DFT results

crystal, symmetry, method, average distance between Al and its 4 nearest neighbours [Å]
ScIn3Al2N6, "Cm, No. 8", GGA-PBEsol, 1.953